DFT results

crystal	space group	system	theory	result
InGaSSe	P-3m1	+2.4% biaxial strain in the (0001) plane	PBE+D3(BJ)	lowest optical phonon at the zone centre (negative if imaginary) 22.09 cm⁻¹
PbSrTiZrO6	F-43m	on the lattice of BaSrTiZrO6	PBEsol	lowest optical phonon at the zone centre (negative if imaginary) -130.3 cm⁻¹; mean electronic relative permittivity 6.517